Calculated properties

According to DFT (r2SCAN), CaY2Zn4Si4 (space group Immm) has a plasma frequency of 3.39 eV, a rms Fermi velocity of 5.07 ×10⁵ m/s, a resistivity times mean free path of 23.4 ×10⁻¹⁶ Ω m², a lowest plasma frequency of 2.87 eV, a highest plasma frequency of 3.76 eV and a resistivity times mean free path along best axis of 19.9 ×10⁻¹⁶ Ω m². At the DFT (r2SCAN) level, MnNi5Se (space group P4/mmm) shows a plasma frequency of 2.22 eV, a rms Fermi velocity of 2.34 ×10⁵ m/s, a resistivity times mean free path of 27.0 ×10⁻¹⁶ Ω m², a lowest plasma frequency of 1.63 eV, a highest plasma frequency of 2.46 eV and a resistivity times mean free path along best axis of 21.1 ×10⁻¹⁶ Ω m². At the r2SCAN+U level, A-site-ordered perovskite YCu3Mn4O12 (space group Im-3) shows a plasma frequency of 2.01 eV, a rms Fermi velocity of 2.96 ×10⁵ m/s, a resistivity times mean free path of 39.1 ×10⁻¹⁶ Ω m² and a spin polarisation of current of 100 %. At the DFT (r2SCAN) level, Sr2Rh2Ga3 (space group C2/m) shows a plasma frequency of 3.34 eV, a rms Fermi velocity of 4.90 ×10⁵ m/s, a resistivity times mean free path of 23.1 ×10⁻¹⁶ Ω m², a lowest plasma frequency of 2.75 eV, a highest plasma frequency of 4.05 eV and a resistivity times mean free path along best axis of 17.2 ×10⁻¹⁶ Ω m².